| crystal | symmetry | functional | remark | semilocal-DFT surface bandgap [eV] |
|---|---|---|---|---|
| PbI₂ | Cccm | a search for surface states (r²SCAN+rVV10) | may differ on a face or cut of like energy | 2.13 |